{"formula": "reaction SiF3-SiH2OH + H2O (Si-Si cleavage, aqueous, Si cluster model)", "case": "+3 explicit H2O, pure H2O, associative, not the lowest path found", "xc": "ωB97M-V/C-PCM//B3LYP-D4", "remark": "this method missed its lab check", "activation free energy at 25 °C (largest rise from the reactants or any earlier minimum) [kJ/mol]": 92.3}
{"formula": "cleavage of the Zr–O bond by HF in water for the Zr(OH)F2-OZr(OH)3 cluster model of ZrO2", "case": "with 3 extra explicit water molecules and 1 M etchant, route where the new group first attaches to the metal", "xc": "r2SCAN-D4/SMD//B3LYP-D4", "remark": "this method missed its lab check; the metal has fewer neighbors than in many solids, so may react far more easily than its film; the metal may hold too few waters; ωB97M-V's barriers on metals are below measured ones; forms with a further bridge, which can be much lower, were left out", "activation free energy at 25 °C (largest rise from the reactants or any earlier minimum) [kJ/mol]": 50.7, "decadic logarithm of the Eyring–Polanyi rate per bond in s⁻¹ at 25 °C with etchant at 1 mol dm⁻³": 3.9}
{"formula": "the aqueous cleavage of the Ge-Si bond of Ge(SiH3)2(OH)-SiH3 (a cluster model of SiGe) by water (helped by H3PO4)", "case": "3 further explicit waters, etchant at 1 mol/L, direct path with no adduct", "xc": "PBE0-D3(BJ)/SMD//B3LYP-D4", "remark": "this method missed its lab check; ωB97M-V's barriers for Ge and SiGe are far above those from measured etch rates", "activation free energy at 25 °C (largest rise from the reactants or any earlier minimum) [kJ/mol]": 162.8, "decadic logarithm of the Eyring–Polanyi rate per bond in s⁻¹ at 25 °C with etchant at 1 mol dm⁻³": -15.7}
{"formula": "aqueous oxidation of the Si-Si bond of SiH(OH)-SiH2 in the ring SiH(OH)(SiH2)5 (a cluster model of amorphous silicon) by HO2⁻", "case": "3 more waters included explicitly, 1 mol dm⁻³ etchant, oxidation proceeds stepwise", "xc": "ωB97M-V/C-PCM//B3LYP-D4", "remark": "this method missed its lab check", "activation free energy at 25 °C (largest rise from the reactants or any earlier minimum) [kJ/mol]": 32.7, "decadic logarithm of the Eyring–Polanyi rate per bond in s⁻¹ at 25 °C with etchant at 1 mol dm⁻³": 7.1}